Calculated properties

When HCOOH adsorbed on Mo(110) precovered with 2.3 (Cp) per nm² (1.75 nm² cell) is calculated with r2SCAN+rVV10//rev-vdW-DF2 (remark: the same calculation in rev-vdW-DF2 missed its lab check on clean surfaces; the clean surface's cell may differ in width), the weakening of adsorption relative to the clean surface (positive if weaker) is 0.02 eV.

When OH_ad on the rhodium (111) facet already bearing Cp ligands at a surface density of 1.9 nm⁻² (surface cell area 1.57 nm²) is calculated with optB88-vdW//rev-vdW-DF2 (remark: the same calculation in rev-vdW-DF2 missed its lab check on clean surfaces; the clean surface's cell may differ in width), the weakening of adsorption relative to the clean surface (positive if weaker) is -0.02 eV.

When CHOH adsorbed on Ru(0001) precovered with 1.3 chd per nm² (1.59 nm² cell, chd: 1,3-cyclohexadiene) is calculated with RPBE//rev-vdW-DF2 (remark: the same calculation in rev-vdW-DF2 missed its lab check on clean surfaces; an adsorbed state may be short-lived; the search may have missed a lower arrangement of the layer; the clean surface's cell may differ in width), the weakening of adsorption relative to the clean surface (positive if weaker) is 0.08 eV.

We ran rev-vdW-DF2 on (CH₃)₂NNH₂ on EtCp-precovered Ir(111) (1.9 EtCp/nm²) (1.61 nm² cell) (remark: this method missed its lab check on clean surfaces; the clean surface's cell may differ in width) and found that its weakening of adsorption relative to the clean surface (positive if weaker) is 0.62 eV.